Within HSE06 hybrid DFT, BaCaTi2O6 in Fm-3m (on the lattice of BaSrTi2O6) is found to have a calculated direct gap E_g,dir of 3.161 eV.
Si₂GeO₆ in No. 21 (biaxially strained by -1.6% in the (001) plane) was studied in PET-OMAD-S (machine-learned potential), where its ΔE vs. the undeformed cell equals 2.562 meV atom⁻¹ and its average in-plane stress (σ_xx + σ_yy)/2 (tensile > 0) equals -1.757 GPa.
Within DFT (PBEsol), GeSiN2O in Cc (+2% uniaxial strain along [010]) is found to have a largest Ge–ligand distance in the first coordination shell of 1.840 Å and a ⟨ε_⊥⟩ of -0.295 %.
PdBi₂ in No. 157 was studied in WC, where its density of states within about 0.2 eV of the Fermi energy equals 0.425 states/eV per atom.